DFT results

With r2SCAN, we obtain for Sc2Mg2Ti (I4/mmm) a ρ_calc of 2.77 g/cm^3, an E_compound − E_competing phases of 14 meV atom⁻¹, a cohesive energy of 3.25 eV atom⁻¹ and a total density of states (TDOS) at EF of 0.47 per eV per atom.

Calculations on O3-NaScO2 (#166) with HSE06 yield a calculated direct gap Eg^dir of 6.54 eV.

Calculations on ZrCuSiAs-type LaZnAsO with r2SCAN yield an E_f of -2.09 eV atom⁻¹.

Calculations on Nb2RuB2 (#128) (compare: mixture) with RPBE yield a RPBE equilibrium volume of 12.11 Å³ per atom and a ΔEf (RPBE) of -0.635 eV atom⁻¹.